Compound; Symmetry; System; Method; Remark; Formation energy [eV]
HgBa2Ca2Cu3O8; P4/mmm; neutral Ca vacancy, 32-atom cell, from the pure elements; PBE; doubtful; 7.30
GaAlPSb; Pmm2; neutral Cu interstitial, 32-atom cell, from the pure elements; PBEsol; -; 1.45
trigonal Cd₂Zn₂S₃Se; No. 156; Cdᵢ×, 32-atom host supercell, chemical potentials taken from the elemental phases; PBEsol; -; 2.24
trigonal InGaAsSb; No. 156; Ga_Sb×, 36-atom host supercell, chemical potentials taken from the elemental phases; PET-OMat-S (machine-learned potential); -; 1.17
trigonal magnesium zinc oxide MgZnO₂; No. 156; Mgᵢ×, 32-atom host supercell, chemical potentials taken from the elemental phases; PET-MAD-S 1.6 (machine-learned potential); -; 2.23
Cd2HgSeTe2; P3m1; neutral Cd-on-Hg antisite, 24-atom cell, from the pure elements; PBE; -; -0.60
SiGe3S4Se4; P1; neutral Ge vacancy (site 2 of 3), 36-atom cell, from the pure elements; PBE; doubtful: it includes the strain energy of another functional's geometry; 2.36
orthorhombic lead tin sulfide Pb₄SnS₅; No. 71; v_S× (site 3 of 3), 30-atom host supercell, chemical potentials taken from the elemental phases; r2SCAN; -; 2.34
YInO3; R32; neutral O vacancy (site 2 of 2), 30-atom cell, from the pure elements; MACE-MPA-0+D3(BJ) (machine-learned potential); -; 4.61
monoclinic WSSe; No. 8; S_Se× (site 1 of 4), 24-atom host supercell, chemical potentials taken from the elemental phases; PET-OMat-S+D3(BJ) (machine-learned potential); -; -0.57
BiSbTe₃; -; Bi_Sb× in a sheet, 20-atom host supercell, chemical potentials taken from the elemental phases; MACE-MPA-0 (machine-learned potential); -; -0.29
Cd3Hg3Se5Te; P3m1; neutral Se vacancy (site 5 of 5), 36-atom cell, from the pure elements; PW91; doubtful: it includes the strain energy of another functional's geometry; 1.67
tetragonal hafnium tantalum carbide HfTa₂C₃; No. 139; Hf_Ta×, 30-atom host supercell, chemical potentials taken from the elemental phases; PBEsol; -; -0.88
rock-salt PbTe; Fm-3m; neutral Cu interstitial, 32-atom cell, Pb-rich; PBE; doubtful; 0.82
cubic SiGe₇; No. 215; Hᵢ×, 64-atom simulation cell, Ge-rich chemical potentials; PBEsol; doubtful: it includes the strain energy of another functional's geometry; 0.92
trigonal Hg₆STe₅; No. 156; Te_Hg× (site 3 of 6), 36-atom host supercell, chemical potentials taken from the elemental phases; PET-OMat-S (machine-learned potential); -; 1.17